Relaxed structures from a DFT study of interstitial C at the C core of the Lomer edge dislocation in SiC (F-43m)

They can include metastable forms and reference structures, such as a clean host or a free molecule. Learned potentials proposed many of the starting structures, and made any amorphous part.

The defect in the dipole's cell (C281Si280, charge +2), relaxed in r2SCAN:
561
Lattice="15.3561 -15.482 -1.5404 15.3562 15.482 1.5401 0 0 12.3218" pbc="T T T"
Si 15.321 -13.821 0.002
C 13.918 -12.657 0.001
C 16.972 -12.725 0.001
Si 15.745 -9.401 0
Si 18.827 -9.443 0.001
Si 12.736 -9.324 0
Si 9.731 -9.208 0
C 14.275 -8.269 0
C 17.313 -8.304 0
C 20.435 -8.347 0
C 8.19 -8.198 0
C 11.271 -8.211 0
Si 6.653 -5.162 0.001
Si 9.725 -5.163 0
Si 12.728 -5.075 0
Si 15.715 -4.995 0.002
Si 18.795 -4.962 0.005
Si 21.984 -4.886 -0.012
Si 25.197 -4.94 0.022
C 8.189 -4.177 0
C 5.184 -4.059 0.001
C 11.194 -4.06 -0.001
C 14.156 -3.906 0
C 17.198 -3.857 0
C 20.325 -3.769 -0.006
C 26.793 -3.806 0.002
C 23.631 -3.738 0.025
Si 7.037 -1.039 0.003
Si 9.334 -1.04 -0.002
Si 4.184 -0.677 0.001
Si 12.183 -0.675 0
Si 1.14 -0.582 0.002
Si 15.218 -0.576 0.004
Si 18.287 -0.497 0.02
Si 28.76 -0.515 0.004
Si 25.582 -0.367 0.012
Si 21.406 -0.192 0.175
C 15.071 -14.908 1.541
Si 14.076 -11.567 1.541
Si 17.125 -11.632 1.541
C 18.762 -10.558 1.541
C 15.665 -10.491 1.541
C 12.677 -10.381 1.539
Si 8.19 -7.184 1.541
Si 11.272 -7.189 1.54
Si 14.282 -7.201 1.541
Si 17.318 -7.196 1.541
Si 20.436 -7.202 1.539
Si 23.552 -7.212 1.541
C 6.644 -6.178 1.541
C 9.735 -6.178 1.54
C 12.776 -6.121 1.54
C 15.784 -6.084 1.541
C 18.865 -6.071 1.542
C 21.994 -6.02 1.535
Si 8.188 -3.174 1.541
Si 5.254 -3.017 1.542
Si 11.12 -3.018 1.54
Si 14.028 -2.822 1.541
Si 17.072 -2.758 1.545
Si 20.222 -2.653 1.548
Si 26.863 -2.676 1.544
Si 23.594 -2.532 1.54
C 6.773 -2.047 1.543
C 9.603 -2.048 1.538
C 3.934 -1.758 1.541
C 12.439 -1.757 1.54
C 15.451 -1.667 1.54
C 18.535 -1.602 1.541
C 28.543 -1.614 1.54
C 21.73 -1.457 1.531
C 25.338 -1.485 1.54
Si 6.235 1.435 1.542
Si 10.133 1.436 1.54
Si 3.052 1.598 1.542
Si 13.315 1.601 1.542
Si 16.394 1.672 1.547
Si 27.657 1.756 1.543
Si 24.831 2.074 1.541
C 8.188 2.411 1.541
C 4.782 2.658 1.541
C 11.591 2.656 1.541
C 14.753 2.759 1.542
C 17.794 2.842 1.546
C 26.383 3.036 1.537
C 20.689 3.056 1.544
C 23.55 3.321 1.538
Si 6.624 5.944 1.541
Si 9.759 5.94 1.542
Si 12.911 6.033 1.542
Si 15.986 6.086 1.542
Si 18.994 6.167 1.542
Si 22.005 6.277 1.541
C 8.193 7.112 1.541
C 11.31 7.121 1.543
C 14.424 7.173 1.542
C 17.457 7.217 1.541
C 20.464 7.273 1.541
Si 19.006 10.409 1.541
Si 12.949 10.516 1.545
Si 16.019 10.488 1.542
C 14.539 11.618 1.541
C 17.578 11.575 1.541
Si 19.4 1.797 1.572
Si 22.248 2.115 1.563
Si 15.319 -13.821 3.081
C 13.918 -12.656 3.081
C 16.971 -12.725 3.081
Si 15.747 -9.399 3.081
Si 18.828 -9.441 3.08
Si 12.737 -9.324 3.081
Si 9.732 -9.208 3.081
C 14.275 -8.268 3.081
C 17.314 -8.303 3.081
C 20.434 -8.344 3.08
C 8.191 -8.198 3.081
C 11.272 -8.211 3.081
Si 6.652 -5.162 3.081
Si 9.725 -5.162 3.08
Si 12.731 -5.074 3.08
Si 15.723 -4.991 3.081
Si 18.811 -4.945 3.083
Si 21.966 -4.87 3.079
Si 25.138 -4.882 3.083
C 8.189 -4.177 3.081
C 5.181 -4.059 3.082
C 11.196 -4.059 3.08
C 14.16 -3.906 3.08
C 17.207 -3.858 3.08
C 20.333 -3.781 3.077
C 26.76 -3.795 3.081
C 23.548 -3.681 3.076
Si 7.037 -1.039 3.083
Si 9.335 -1.04 3.078
Si 4.181 -0.677 3.082
Si 12.189 -0.676 3.08
Si 1.133 -0.584 3.082
Si 15.235 -0.58 3.082
Si 18.332 -0.506 3.087
Si 28.744 -0.517 3.082
Si 25.552 -0.363 3.085
Si 21.531 -0.349 3.1
C 5.898 0.379 3.082
C 10.474 0.378 3.079
C 2.801 0.515 3.081
C 13.569 0.517 3.08
C 16.653 0.58 3.081
C 19.743 0.682 3.084
C 27.33 0.667 3.081
C 22.722 1.068 3.081
C 24.36 1.061 3.081
Si 8.188 3.577 3.081
Si 4.908 3.762 3.081
Si 11.466 3.76 3.082
Si 14.603 3.852 3.083
Si 17.647 3.931 3.087
Si 20.605 4.113 3.087
Si 26.48 4.095 3.08
Si 23.548 4.291 3.082
C 6.598 4.787 3.081
C 9.779 4.784 3.082
C 12.972 4.919 3.082
C 16.062 4.995 3.083
C 19.05 5.111 3.083
C 22.016 5.268 3.081
C 25.077 5.266 3.08
Si 11.319 8.26 3.088
Si 14.419 8.283 3.083
Si 17.451 8.286 3.082
Si 20.463 8.296 3.081
C 9.766 9.426 3.095
C 12.879 9.398 3.085
C 15.952 9.397 3.082
C 18.959 9.362 3.081
Si 14.653 12.72 3.082
Si 17.7 12.659 3.082
C 16.275 13.811 3.081
C 15.071 -14.908 4.621
Si 14.076 -11.567 4.621
Si 17.126 -11.632 4.621
C 18.762 -10.557 4.621
C 15.666 -10.491 4.621
C 12.677 -10.381 4.622
Si 8.19 -7.183 4.621
Si 11.272 -7.189 4.621
Si 14.283 -7.199 4.621
Si 17.321 -7.193 4.621
Si 20.434 -7.198 4.621
Si 23.545 -7.204 4.621
C 6.644 -6.178 4.621
C 9.735 -6.178 4.621
C 12.777 -6.12 4.62
C 15.785 -6.083 4.621
C 18.865 -6.069 4.621
C 21.99 -6.022 4.621
Si 8.188 -3.174 4.621
Si 5.253 -3.016 4.622
Si 11.121 -3.017 4.62
Si 14.032 -2.822 4.62
Si 17.082 -2.756 4.621
Si 20.243 -2.662 4.621
Si 26.847 -2.669 4.621
Si 23.556 -2.529 4.621
C 6.772 -2.047 4.623
C 9.603 -2.048 4.619
C 3.932 -1.758 4.622
C 12.442 -1.757 4.62
C 15.457 -1.668 4.62
C 18.549 -1.607 4.621
C 28.535 -1.615 4.621
C 21.763 -1.477 4.621
C 25.324 -1.482 4.621
Si 6.235 1.435 4.622
Si 10.135 1.436 4.62
Si 3.051 1.597 4.621
Si 13.319 1.599 4.621
Si 16.405 1.669 4.621
Si 19.423 1.773 4.621
Si 27.655 1.756 4.621
Si 22.253 2.095 4.621
Si 24.835 2.083 4.621
C 8.187 2.411 4.621
C 4.781 2.658 4.622
C 11.592 2.655 4.621
C 14.758 2.757 4.621
C 17.806 2.835 4.621
C 26.387 3.041 4.621
C 20.698 3.05 4.621
C 23.546 3.32 4.621
Si 6.623 5.947 4.621
Si 9.755 5.944 4.622
Si 12.908 6.035 4.623
Si 15.984 6.088 4.622
Si 18.993 6.17 4.621
Si 22.006 6.278 4.621
C 8.189 7.116 4.622
C 11.306 7.123 4.625
C 14.421 7.175 4.623
C 17.455 7.218 4.622
C 20.464 7.273 4.621
Si 19.002 10.41 4.622
Si 12.926 10.528 4.622
Si 16.009 10.491 4.622
C 14.524 11.619 4.621
C 17.572 11.575 4.621
Si 21.531 -0.349 6.141
Si 15.321 -13.82 6.16
C 13.918 -12.657 6.161
C 16.972 -12.725 6.161
Si 15.746 -9.399 6.161
Si 18.828 -9.441 6.161
Si 12.737 -9.324 6.161
Si 9.731 -9.208 6.161
C 14.275 -8.268 6.161
C 17.314 -8.303 6.161
C 20.434 -8.345 6.162
C 8.19 -8.198 6.161
C 11.271 -8.211 6.161
Si 6.652 -5.162 6.161
Si 9.725 -5.162 6.161
Si 12.731 -5.074 6.16
Si 15.723 -4.991 6.16
Si 18.811 -4.945 6.159
Si 21.966 -4.87 6.163
Si 25.138 -4.882 6.158
C 8.189 -4.177 6.161
C 5.181 -4.059 6.162
C 11.196 -4.059 6.16
C 14.16 -3.906 6.161
C 17.208 -3.858 6.161
C 20.333 -3.781 6.165
C 26.76 -3.795 6.16
C 23.548 -3.682 6.166
Si 7.037 -1.039 6.163
Si 9.335 -1.04 6.158
Si 4.181 -0.677 6.162
Si 12.189 -0.676 6.16
Si 1.133 -0.584 6.161
Si 15.235 -0.58 6.159
Si 18.332 -0.506 6.155
Si 28.744 -0.517 6.16
Si 25.552 -0.363 6.157
C 5.898 0.379 6.162
C 10.474 0.378 6.16
C 2.801 0.515 6.162
C 13.569 0.517 6.16
C 16.653 0.58 6.16
C 19.743 0.682 6.158
C 27.33 0.667 6.161
C 22.722 1.068 6.16
C 24.36 1.06 6.161
Si 8.187 3.577 6.161
Si 4.908 3.762 6.161
Si 11.465 3.76 6.16
Si 14.603 3.852 6.16
Si 17.646 3.931 6.155
Si 20.605 4.113 6.155
Si 26.48 4.095 6.162
Si 23.548 4.291 6.159
C 6.597 4.788 6.161
C 9.778 4.785 6.161
C 12.972 4.918 6.161
C 16.062 4.995 6.16
C 19.05 5.111 6.16
C 22.016 5.268 6.161
C 25.077 5.266 6.162
Si 11.306 8.274 6.161
Si 14.413 8.287 6.161
Si 17.448 8.287 6.161
Si 20.462 8.297 6.161
C 9.747 9.45 6.161
C 12.871 9.404 6.161
C 15.948 9.398 6.162
C 18.957 9.363 6.162
Si 14.646 12.721 6.161
Si 17.697 12.66 6.162
C 16.272 13.811 6.162
C 15.077 -14.907 7.701
Si 14.075 -11.567 7.701
Si 17.125 -11.632 7.701
C 18.762 -10.558 7.701
C 15.665 -10.492 7.701
C 12.676 -10.382 7.702
Si 8.19 -7.183 7.701
Si 11.272 -7.189 7.701
Si 14.282 -7.2 7.7
Si 17.318 -7.196 7.7
Si 20.436 -7.202 7.703
Si 23.552 -7.213 7.7
C 6.644 -6.178 7.701
C 9.735 -6.178 7.701
C 12.776 -6.12 7.7
C 15.784 -6.084 7.7
C 18.865 -6.071 7.699
C 21.994 -6.02 7.707
Si 8.187 -3.174 7.701
Si 5.254 -3.017 7.702
Si 11.12 -3.018 7.7
Si 14.028 -2.822 7.7
Si 17.072 -2.758 7.697
Si 20.222 -2.653 7.693
Si 26.863 -2.676 7.698
Si 23.594 -2.532 7.701
C 6.773 -2.047 7.703
C 9.602 -2.048 7.699
C 3.934 -1.758 7.702
C 12.439 -1.757 7.701
C 15.451 -1.667 7.701
C 18.535 -1.603 7.7
C 28.543 -1.614 7.702
C 21.73 -1.457 7.71
C 25.338 -1.485 7.702
Si 6.235 1.436 7.702
Si 10.133 1.436 7.699
Si 3.052 1.598 7.701
Si 13.314 1.6 7.699
Si 16.394 1.672 7.695
Si 19.4 1.797 7.67
Si 27.657 1.756 7.699
Si 22.248 2.115 7.679
Si 24.831 2.074 7.701
C 8.187 2.411 7.701
C 4.782 2.658 7.701
C 11.59 2.656 7.7
C 14.753 2.758 7.7
C 17.794 2.842 7.695
C 26.383 3.036 7.704
C 20.689 3.056 7.697
C 23.55 3.321 7.704
Si 6.623 5.947 7.701
Si 9.755 5.943 7.7
Si 12.909 6.034 7.699
Si 15.984 6.087 7.7
Si 18.993 6.168 7.7
Si 22.004 6.278 7.701
C 8.189 7.116 7.7
C 11.306 7.123 7.697
C 14.421 7.174 7.7
C 17.456 7.217 7.701
C 20.463 7.273 7.701
Si 19.002 10.41 7.702
Si 12.926 10.528 7.7
Si 16.009 10.491 7.701
C 14.524 11.619 7.702
C 17.572 11.575 7.702
Si 21.406 -0.192 9.067
Si 15.321 -13.82 9.242
C 13.917 -12.658 9.241
C 16.971 -12.725 9.242
Si 15.745 -9.401 9.241
Si 18.827 -9.443 9.241
Si 12.736 -9.324 9.241
Si 9.731 -9.207 9.241
C 14.275 -8.268 9.241
C 17.313 -8.304 9.241
C 20.434 -8.348 9.242
C 8.19 -8.198 9.241
C 11.271 -8.211 9.241
Si 6.653 -5.162 9.242
Si 9.725 -5.163 9.241
Si 12.728 -5.075 9.24
Si 15.715 -4.995 9.239
Si 18.795 -4.962 9.236
Si 25.196 -4.94 9.22
C 8.189 -4.177 9.241
C 5.184 -4.059 9.243
C 11.194 -4.059 9.241
C 14.156 -3.906 9.241
C 17.198 -3.857 9.242
C 20.325 -3.768 9.247
C 26.793 -3.806 9.239
C 23.631 -3.738 9.217
Si 7.037 -1.039 9.244
Si 9.334 -1.04 9.239
Si 4.183 -0.677 9.242
Si 12.183 -0.675 9.24
Si 1.14 -0.582 9.241
Si 15.218 -0.577 9.237
Si 18.287 -0.497 9.222
Si 28.76 -0.515 9.238
Si 25.582 -0.367 9.23
C 5.899 0.379 9.243
C 10.471 0.379 9.24
C 2.804 0.516 9.242
C 13.562 0.518 9.24
C 16.637 0.585 9.24
C 19.693 0.712 9.22
C 27.337 0.665 9.24
C 24.344 1.036 9.247
C 22.703 1.077 9.247
Si 8.187 3.577 9.241
Si 4.908 3.762 9.242
Si 11.465 3.76 9.24
Si 14.602 3.852 9.24
Si 17.646 3.931 9.238
Si 20.603 4.113 9.238
Si 26.478 4.094 9.242
Si 23.546 4.292 9.243
C 6.598 4.787 9.241
C 9.779 4.784 9.241
C 12.971 4.919 9.24
C 16.062 4.994 9.241
C 19.049 5.11 9.241
C 22.014 5.267 9.242
C 25.076 5.265 9.242
Si 11.319 8.26 9.234
Si 14.42 8.283 9.239
Si 17.451 8.285 9.241
Si 20.463 8.296 9.241
C 9.766 9.426 9.227
C 12.879 9.398 9.238
C 15.952 9.396 9.241
C 18.958 9.362 9.242
Si 14.653 12.72 9.241
Si 17.7 12.659 9.242
C 16.275 13.811 9.242
Si 21.984 -4.886 9.254
C 15.077 -14.907 10.783
Si 14.075 -11.567 10.782
Si 17.125 -11.633 10.782
C 18.762 -10.558 10.782
C 15.664 -10.492 10.782
C 12.676 -10.382 10.781
Si 8.19 -7.184 10.782
Si 11.271 -7.189 10.781
Si 14.281 -7.201 10.781
Si 17.316 -7.199 10.782
Si 20.434 -7.208 10.782
C 6.644 -6.178 10.782
C 9.735 -6.178 10.781
C 12.776 -6.12 10.781
C 15.783 -6.084 10.781
C 18.864 -6.073 10.782
C 21.999 -6.032 10.782
Si 8.187 -3.175 10.782
Si 5.258 -3.017 10.783
Si 11.116 -3.018 10.781
Si 14.014 -2.824 10.781
Si 17.019 -2.764 10.782
Si 19.997 -2.738 10.782
Si 24.034 -2.741 10.782
Si 26.973 -2.687 10.782
C 6.774 -2.047 10.784
C 9.601 -2.047 10.78
C 3.94 -1.757 10.783
C 12.432 -1.755 10.781
C 22.532 -1.762 10.781
C 15.43 -1.662 10.781
C 18.467 -1.591 10.782
C 28.592 -1.613 10.782
C 25.495 -1.503 10.782
C 21.374 -1.273 10.782
Si 6.235 1.435 10.783
Si 10.132 1.436 10.781
Si 3.053 1.598 10.782
Si 13.312 1.601 10.781
Si 16.391 1.673 10.782
Si 19.401 1.799 10.782
Si 27.655 1.756 10.782
Si 22.241 2.109 10.782
Si 24.824 2.075 10.782
C 8.188 2.411 10.782
C 4.782 2.658 10.782
C 11.59 2.656 10.781
C 14.752 2.759 10.781
C 17.794 2.838 10.782
C 26.379 3.033 10.782
C 20.688 3.055 10.782
C 23.542 3.319 10.782
Si 6.624 5.944 10.782
Si 9.759 5.94 10.781
Si 12.911 6.033 10.78
Si 15.986 6.086 10.781
Si 18.994 6.167 10.782
Si 22.004 6.277 10.782
C 8.193 7.112 10.781
C 11.31 7.121 10.779
C 14.424 7.173 10.781
C 17.457 7.216 10.782
C 20.463 7.273 10.782
Si 19.006 10.409 10.782
Si 12.95 10.516 10.778
Si 16.019 10.488 10.781
C 14.539 11.618 10.782
C 17.578 11.575 10.782
C 5.899 0.379 12.324
C 10.472 0.379 12.321
C 2.804 0.516 12.323
C 13.562 0.519 12.322
C 16.637 0.585 12.323
C 19.692 0.712 12.343
C 27.337 0.665 12.323
C 24.344 1.036 12.316
C 22.702 1.077 12.316
Si 8.188 3.576 12.322
Si 4.908 3.761 12.323
Si 11.466 3.76 12.322
Si 14.602 3.852 12.323
Si 17.646 3.931 12.325
Si 20.603 4.113 12.325
Si 26.478 4.094 12.321
Si 23.546 4.292 12.321
C 6.598 4.786 12.322
C 9.78 4.784 12.322
C 12.972 4.919 12.322
C 16.062 4.994 12.322
C 19.049 5.11 12.323
C 22.014 5.267 12.322
C 25.076 5.265 12.321
Si 8.203 8.263 12.322
Si 11.325 8.257 12.322
Si 14.423 8.281 12.322
Si 17.453 8.285 12.322
Si 20.464 8.295 12.322
C 9.774 9.426 12.322
C 12.885 9.397 12.322
C 15.955 9.396 12.322
C 18.96 9.362 12.323
Si 14.686 12.718 12.322
Si 17.711 12.659 12.323
C 16.292 13.813 12.322
